HSE06 hybrid DFT predicts that bismuth tantalum oxide (BiTaO4) in #52 has a formation energy of -2.3 eV per atom. HSE06 hybrid DFT predicts that intermetallic LuAg2 in #139 has a formation energy of -0.3 eV per atom.